First-principles data

When ScAgGa2 (P4/mmm) is calculated with OFR2, the DOS within ~0.2 eV of E$_{F}$ is 0.473 states/eV per atom and the avg. Fermi velocity v$_{F}$ is 6.741 10⁵ m/s.
We ran LDA on PdLiIn$_{2}$ (Fm-3m) and found that its ΔH$_{f}$ is -0.5 eV/atom.
We ran r²SCAN+SOC on LiBa$_{2}$AgBr$_{6}$ (R3) and found that its ΔH$_{f}$ is -2.0 eV/atom.
We ran rVV10 on TiWP (Pmmn) (remark: doubtful: it includes the strain energy of another functional's geometry) and found that its ΔH$_{f}$ is -0.5 eV/atom.
When CsNaLiF$_{3}$ (I4mm) is calculated with PBEsol, the static dielectric constant κ is 16.
We ran r2SCAN on InB$_{4}$N$_{3}$As$_{2}$ (R3m) and found that its mass density is 5.288 g cm⁻³, its average nearest-neighbour interatomic distance is 1.703 angstrom, its lattice constant a is 3.136 angstrom, its length of lattice vector c is 38.70 angstrom and its average first-shell bond length around the B site is 1.762 angstrom.
When Fe$_{2}$PdPt (I-4m2) is calculated with BEEF-vdW, the DOS within ~0.4 eV of E$_{F}$ is 0.964 states/eV per atom, the near-E$_{F}$ spin polarization is -69.24 %, the largest atomic spin magnetic moment is 2.995 μB and the energy relative to the composition-weighted average of FePt and FePd in their I41/amd forms is -9.671 meV atom⁻¹.
We ran PET-OMAD-S+D3(BJ) (machine-learned potential) on ordered Hg$_{0.5}$Mg$_{0.5}$Se (Pmc2$_{1}$) (+3.6% (001) biaxial strain) and found that its lowest zone-centre optic mode frequency (negative when imaginary) is 16.32 cm⁻¹.